First-principles data

At the r2SCAN level, Sr3Ga2O6 (R-3c) shows a density of 4.827 g/cm³, a mean distance to the nearest neighbour of 1.974 Å, a lattice constant a of 9.872 Å, a lattice constant c of 12.19 Å and a mean distance from the Ga site to its 3 nearest neighbours of 1.782 Å.
According to PBEsol, tetragonal AuAgSn4 (P4/mmm) has a volume of 25 Å³/atom.